Formula	Case	Method	Remark	Result
Ge(110) with one F bonded to every outermost Ge atom	etch step (*Ge)(*GeF)2GeF + H(g) → (*GeF)2GeHF + *Ge• (H• breaking the Ge-Ge back bond), A = 1.36 nm² per surface cell	HSE06-D3(BJ)//r²SCAN+rVV10	not checked against measurements	reaction energy (from the separated reactants to the product) -1.19 eV
reaction Zr(CH3O)(MeCp)* → Zr(MeCp)* + CH3O* on Al-terminated D023-ZrAl3(110)	-	optB88-vdW//rev-vdW-DF2	this method puts whole depositions too far uphill	reaction energy (each species adsorbed separately) -0.08 eV
the reaction SiCl3I* → SiCl3* + I* on Si/Ti-terminated C54-TiSi2(131) (axes a < b < c)	-	rev-vdW-DF2	not checked against measurements; an adsorbate has partly split	reaction energy (each species adsorbed separately) -1.26 eV
Rh(CH₂CHCH₂)* + H* -> Rh* + CH₃CHCH₂* on rhodium(100)	-	RPBE//rev-vdW-DF2	this method puts whole depositions too far uphill	reaction energy (each species adsorbed separately) 0.19 eV
CH₃OH(ads) → CH₂OH(ads) + H(ads) on Ru(10-15) at a C₂H₅ precoverage of 5.9 nm⁻²	lateral cell area: 1.35 nm²	r²SCAN+rVV10//rev-vdW-DF2	not checked against measurements; the layer rearranges into a higher form than its reference, and a lower one may exist; the layer rearranges into a lower form than its reference; the layer has a lower arrangement that the search missed; the search may have missed a lower arrangement of the layer	reaction energy (each species adsorbed separately) -0.08 eV
dissociation of adsorbed N₂H₄ into NH₂NH* and H* on Ir(211) bearing 1.6 hexafluoroacetylacetonate per nm²	1.82 nm² cell, hfac: hexafluoroacetylacetonate	rev-vdW-DF2	not checked against measurements	reaction energy (each species adsorbed separately) 0.04 eV
AlH₂Cl* → AlH₂* + Cl* on Al/Ru-terminated RuAl(110)	-	rev-vdW-DF2	this method puts whole depositions too far uphill	reaction energy (each species adsorbed separately) 0.78 eV
pristine bixbyite In₂O₃(111) surface	ligand transfer O* + TaF5 → O-TaF4* + F*, which hands F to a top In atom (originally bonded to 5 O), A = 1.78 nm² per surface cell	RPBE//r²SCAN+rVV10	not checked against measurements; the ligand ends on another atom	reaction energy (from the separated reactants to the product) -0.35 eV
a-SiO₂ with 4.1 F atoms/nm²	etch step (*O)SiF3 + *Si-F → *O-*Si + SiF4(g) (SiF4 leaving, with a neighbour's F; once the site has reacted with 2 HF), four-coordinate Si site, Si-F = 1.56/1.57/1.57 Å and Si-O = 1.60 Å in the initial state, 1.60 Å bond dissociates, 1.45 nm² periodic cell	r²SCAN+rVV10	not checked against measurements; one patch of a glass that a learned potential made; one site of one small amorphous model; the surface is metastable, as it has a lower form	reaction energy (to the adsorbed products, before desorption) 2.15 eV
the reaction CF2C(O)CC(CF3)O* → CF2C(O)CC(CF2)O* + F* on Al/Cu-terminated η2-CuAl(001) (axes b < c < a)	-	r²SCAN+rVV10//rev-vdW-DF2	not checked against measurements	reaction energy (each species adsorbed separately) -1.12 eV
the reaction NiCl2* + Al* → AlCl* + NiCl* on Al-terminated Ni2Al3(10-11)	-	optB88-vdW//rev-vdW-DF2	this method puts whole depositions too far uphill	reaction energy (each species adsorbed separately) 0.07 eV
ring opening of adsorbed cyclo[CCHCH(O)CHCH] to CHCCHCHCHO* on Pt(111)	-	RPBE//rev-vdW-DF2	not checked against measurements	reaction energy (each species adsorbed separately) -0.55 eV
the reaction CoCl2* + SiCl3* → CoCl* + SiCl4* on Co/Si-terminated CoSi2(110)	-	rev-vdW-DF2	this method puts whole depositions too far uphill	reaction energy (each species adsorbed separately) 0.13 eV
reaction HfH(cyclo[CCHCHCHCH])(NH)* → HfH(cyclo[CCHCHCHCH])* + NH* on Hf/N-terminated HfN(100)	-	r²SCAN+rVV10//rev-vdW-DF2	this method puts whole depositions too far uphill	reaction energy (each species adsorbed separately) 1.97 eV
transfer of one chlorine atom from NiCl₂* to the surface, leaving NiCl*, on NiSi(111) (Ni/Si-terminated, 5.2 preadsorbed CH₃/nm²)	lateral cell area: 1.16 nm²	rev-vdW-DF2	this method puts whole depositions too far uphill; the layer rearranges into a higher form than its reference, and a lower one may exist; it may split as it lands	reaction energy (each species adsorbed separately) -0.16 eV
dissociation of adsorbed Al(C₂H₅)₂F into Al(C₂H₅)₂* and F* on Al-terminated NiAl(100)	-	RPBE//rev-vdW-DF2	this method puts whole depositions too far uphill	reaction energy (each species adsorbed separately) -0.25 eV